First-principles data

The reaction BuPO3H2 → O2P(OH)Bu* + H* (by O-H scission, opening one of the surface's Si-O bonds; BuPO3H2 = butylphosphonic acid) on amorphous SiO2 with 4.1×10¹⁴ OH/cm² (1.45 nm² cell) was studied in r2SCAN+rVV10 (remark: this method missed its lab check on barriers; an unconfirmed saddle; one patch of a glass that a learned potential made; the slab has a lower form), where its activation energy Ea referenced to the adsorbed state equals 0.46 eV and its transition-state energy relative to the separated reactants equals -1.16 eV.